Computed values

Crystal, Symmetry, Case, Functional, Result
CdCl2-type nickel chloride, R-3m, -1.5% biaxial strain in the (0001) plane, B3LYP, net spin moment 0.67 μ_B/atom
TiTaSi2, Pmm2, -, LDA, average volume per atom 14.8 A^3/atom